DFT results

Formula, System, Theory, Remark, Length of the new I-Hf bond in the product [Å]
amorphous-state HfF4, "ligand transfer F* + HI → I* + HF, which hands I to a top Hf atom (originally bonded to 6 F), 1.39 nm^2 surface supercell", r2SCAN+rVV10, one site of one small amorphous model, 2.68